Simulation summary

With DFT-PBEsol, we obtain for Sn2WCrS8 (space group Pmm2) (remark: doubtful: the cells may differ in a second way, such as a distortion that only some of them made, so their differences needn't come from the stated change) a density of states N(E) averaged over approximately E_F ± 0.4 eV of 0.378 states/eV per atom.
With DFT-PBE, we obtain for Pd5Al3 (space group Pbam) (+3% biaxial strain in the (010) plane) a density of states N(E) averaged over approximately E_F ± 0.4 eV of 0.354 states/eV per atom.
With DFT-r2SCAN, we obtain for W2HfSnTe8 (space group C2/m) a density of states N(E) averaged over approximately E_F ± 0.4 eV of 0.463 states/eV per atom.
With DFT (LDA), we obtain for Mn3O4 (space group Fd-3m) a density of states N(E) averaged over approximately E_F ± 0.4 eV of 0.586 states/eV per atom, a spin polarization near the Fermi level of -78.99 % and a maximum local spin moment of 3.935 Bohr magnetons. In the lab, Mn3O4 (hausmannite, I41/amd) shows an ordered moment of 3.78 μB (for Mn, 29 K, tetrahedral A site).
Calculations on Ru2TiAl3 (space group Pmmm) (on the lattice of Ru2CoAl3) with DFT-r2SCAN yield a density of states N(E) averaged over approximately E_F ± 0.4 eV of 0.506 states/eV per atom.
With DFT-PBEsol, we obtain for NbMoN2 (space group P-3m1) (on the lattice of WMoN2) a density of states N(E) averaged over approximately E_F ± 0.4 eV of 0.363 states/eV per atom.
Calculations on ScRh6C2S2 (space group Pm) (+3% biaxial strain in the (100) plane) with TPSS yield a density of states N(E) averaged over approximately E_F ± 0.4 eV of 0.523 states/eV per atom.
With DFT-PBE, we obtain for ZrTi5N6 (space group C2/m) (-1% biaxial strain in the (001) plane) a density of states N(E) averaged over approximately E_F ± 0.4 eV of 0.425 states/eV per atom, a strain-induced change in total energy of 3.261 meV per atom and a mean in-plane stress (negative in compression) of -5.224 GPa.
Calculations on TaNb3S8 (space group P3m1) with PBE+D3(BJ) (remark: doubtful) yield a density of states N(E) averaged over approximately E_F ± 0.4 eV of 0.673 states/eV per atom.
With SCAN, we obtain for CsFe2SiAs (space group I4mm) (spins alternating (110) planes) a density of states N(E) averaged over approximately E_F ± 0.4 eV of 0.363 states/eV per atom and a maximum local spin moment of 2.182 Bohr magnetons.
With DFT-r2SCAN, we obtain for Co3Al (space group P-3m1) a density of states N(E) averaged over approximately E_F ± 0.4 eV of 0.754 states/eV per atom and a maximum local spin moment of 2.048 Bohr magnetons.
Calculations on NbSiC2 (space group Pm) (+1.2% biaxial strain in the (001) plane) with DFT-PBEsol yield a density of states N(E) averaged over approximately E_F ± 0.4 eV of 0.316 states/eV per atom, a strain-induced change in total energy of 3.028 meV per atom and a mean in-plane stress (negative in compression) of 3.859 GPa.
With DFT-PBE, we obtain for FeMnPtNi (space group Pmmm) (+3% biaxial strain in the (001) plane, other dimensions held) a density of states N(E) averaged over approximately E_F ± 0.4 eV of 0.816 states/eV per atom and a maximum local spin moment of 3.719 Bohr magnetons.
Calculations on InGa6N2Sb5 (space group R3m) with DFT-r2SCAN yield a density of states N(E) averaged over approximately E_F ± 0.4 eV of 0.128 states/eV per atom.
With DFT (LDA), we obtain for P2TaNbO8 (space group I-4m2) (on the lattice of B2TaNbO8) a density of states N(E) averaged over approximately E_F ± 0.4 eV of 0.390 states/eV per atom.
Calculations on Fe3C4 (space group Fd-3m) with DFT-PBEsol yield a density of states N(E) averaged over approximately E_F ± 0.4 eV of 0.834 states/eV per atom, a spin polarization near the Fermi level of 18.42 % and a maximum local spin moment of 1.316 Bohr magnetons.
With PBE+D3(BJ), we obtain for Al3B5Sb8 (space group Pm) a density of states N(E) averaged over approximately E_F ± 0.4 eV of 0.229 states/eV per atom.
Calculations on V3S4 (space group P6_3/m) with rSCAN yield a density of states N(E) averaged over approximately E_F ± 0.4 eV of 0.506 states/eV per atom.
Calculations on LiCuTi4S8 (space group F-43m) (-1% uniaxial strain along [111]) with DFT-r2SCAN (remark: doubtful) yield a density of states N(E) averaged over approximately E_F ± 0.4 eV of 0.473 states/eV per atom.
With DFT-r2SCAN, we obtain for NbSiO4 (space group P2) a density of states N(E) averaged over approximately E_F ± 0.4 eV of 0.304 states/eV per atom.
With DFT-PBE, we obtain for NbMoV2O8 (space group Pmmm) a density of states N(E) averaged over approximately E_F ± 0.4 eV of 0.520 states/eV per atom, a spin polarization near the Fermi level of 60.72 % and a maximum local spin moment of 1.264 Bohr magnetons.
Calculations on Au4InAgSn6 (space group P3m1) with rSCAN yield a density of states N(E) averaged over approximately E_F ± 0.4 eV of 0.407 states/eV per atom.
With DFT-PBE, we obtain for PdNi3 (space group R-3m) (spins alternating (11-20) planes) (remark: doubtful) a density of states N(E) averaged over approximately E_F ± 0.4 eV of 2.019 states/eV per atom.
Calculations on Nb2ZrTiO8 (space group Pmm2) with DFT-PBEsol (remark: doubtful) yield a density of states N(E) averaged over approximately E_F ± 0.4 eV of 0.559 states/eV per atom and a spin polarization near the Fermi level of 20.80 %.
With DFT-PBEsol, we obtain for Si5C7 (space group Cm) (+1% biaxial strain in the (010) plane) a density of states N(E) averaged over approximately E_F ± 0.4 eV of 0.103 states/eV per atom, a strain-induced change in total energy of 2.745 meV per atom and a mean in-plane stress (negative in compression) of 4.011 GPa.
Calculations on Ta2N2PBr (space group Pc) with DFT-PBE yield a density of states N(E) averaged over approximately E_F ± 0.4 eV of 0.357 states/eV per atom.
Calculations on MgHgTe2 (space group Fd-3m) with DFT-r2SCAN yield a density of states N(E) averaged over approximately E_F ± 0.4 eV of 0.409 states/eV per atom.
Calculations on PtAl4 (space group Ccce) with DFT-PBEsol yield a density of states N(E) averaged over approximately E_F ± 0.4 eV of 0.397 states/eV per atom.
With DFT-r2SCAN, we obtain for HfTi3Si8 (space group Amm2) a density of states N(E) averaged over approximately E_F ± 0.4 eV of 0.254 states/eV per atom.
With RPBE, we obtain for NbMo2N3 (space group P-6m2) a density of states N(E) averaged over approximately E_F ± 0.4 eV of 0.438 states/eV per atom.
With DFT-r2SCAN, we obtain for filled skutterudite LaOs4Sb12 (remark: doubtful) a density of states N(E) averaged over approximately E_F ± 0.4 eV of 0.314 states/eV per atom.
With rev-vdW-DF2, we obtain for SnGeSe4 (space group P-3m1) a density of states N(E) averaged over approximately E_F ± 0.4 eV of 0.302 states/eV per atom.